Simulation summary

Al substituting for Hf at the (011) twin boundary in monoclinic HfO2, substituting on the most compressed Hf site, charge -1, one solute atom per 1.13 nm²
functional: DFT (r2SCAN)
remark: not checked against measurements; no finite-size charge correction; the two grains differ in potential
energy change on moving the solute from a substitutional site in bulk HfO2 to the segregation site: -0.66 eV